Calculated properties

[rev-vdW-DF2] reaction RhCp(CO)* → Rh(CO)* + (Cp)* on Rh(211) (remark: the saddle has no imaginary mode on a rigid slab): Rh-C distance in the transition state (breaking bond) = 2.30 Å, net Bader charge on the adsorbate in the transition state = -0.36 e, zero-point correction to the forward barrier = -0.09 eV
[rev-vdW-DF2] the reaction Rh(cyclo[CCHCHCHCH])* → Rh* + cyclo[CCHCHCHCH]* on Si-terminated MnP-type RhSi(011) (axes b < a < c) (remark: the saddle has no imaginary mode on a rigid slab): Rh-C distance in the transition state (breaking bond) = 2.51 Å, net Bader charge on the adsorbate in the transition state = -1.49 e, zero-point correction to the forward barrier = -0.06 eV
[rev-vdW-DF2] scission of surface-bound Rh(CH3)(CO)2 into surface-bound Rh(CO)2 and CH3 on the Al/Rh termination of RhAl(110): Rh-C distance in the transition state (breaking bond) = 2.42 Å, magnitude of the transition state's imaginary frequency (rigid slab) = 150 cm-1, net Bader charge on the adsorbate in the transition state = -1.47 e, zero-point correction to the forward barrier = -0.08 eV